First-principles data

When an O atom (bonded to 1 Ga and 3 Zn; to 1 In, 1 Ga and 2 Zn without the defect; 2.46 Å from the defect) at interstitial H (charge -1; as a hydroxyl; nearest metals Zn at 2.3 Å, Ga at 2.4 Å, Zn at 2.6 Å, Ga at 2.7 Å and Zn at 2.7 Å) in amorphous InGaZnO₄ is calculated with r²SCAN (remark: such values missed their lab check; a learned potential made the glass; the structure isn't a minimum in HSE06; it may ionize in a larger cell; metals trap two of the electrons, and in HSE06 such forms are almost never as stable as charge +1; includes a lasting rearrangement of the glass), the oxygen-17 quadrupolar coupling C_Q is -3.30 MHz and the EFG asymmetry parameter η is 0.55.